Computed values

Q: What does r²SCAN+rVV10 give for tetragonal (P42/nmc) HfO2 with Al on 6.25% of the cation sites and compensating vacancies on 1.56% of the O sites (clamped to the polar phase's (111) plane at -3% biaxial strain, in its own lowest orientation, one quasi-random Hf30Al2O63 cell) (remark: not checked against measurements; the tetragonal cell is distorted, and is tetragonal only on average)?
A: The shortest pseudocubic lattice parameter is 5.038 angstrom, the intermediate pseudocubic lattice parameter is 5.081 angstrom and the length of the longest pseudocubic cell edge is 5.197 angstrom.

Task: estimate the LDA result for tetragonal (P42/nmc) HfO2 with Mg on 3.12% of the cation sites and compensating vacancies on 1.56% of the O sites (clamped to the polar phase's (001) plane at +1% biaxial strain, in its own lowest orientation, one quasi-random Hf31MgO63 cell) (remark: not checked against measurements; the tetragonal cell is distorted, and is tetragonal only on average).
Answer: shortest pseudocubic lattice parameter 4.994 angstrom, intermediate pseudocubic lattice parameter 5.025 angstrom and length of the longest pseudocubic cell edge 5.226 angstrom

Q: What does LDA give for monoclinic Hf₀.₅Zr₀.₅O₂, space group P21/c, doped with calcium (3.12% of cation sites) and containing 1.56% compensating oxygen vacancies (+1% biaxial strain relative to the polar phase's (001) plane, lowest-energy orientation for this phase, one Zr₁₆Hf₁₅CaO₆₃ SQS cell) (remark: not checked against measurements)?
A: The shortest pseudocubic lattice parameter is 5.051 angstrom, the intermediate pseudocubic lattice parameter is 5.197 angstrom and the length of the longest pseudocubic cell edge is 5.251 angstrom.

Task: estimate the r2SCAN result for tetragonal (P42/nmc) ZrO2 (clamped to the polar phase's (111) plane at -3% biaxial strain, in its own lowest orientation) (remark: not checked against measurements; the tetragonal cell is distorted, and is tetragonal only on average).
Answer: shortest pseudocubic lattice parameter 5.156 angstrom, intermediate pseudocubic lattice parameter 5.173 angstrom and length of the longest pseudocubic cell edge 5.401 angstrom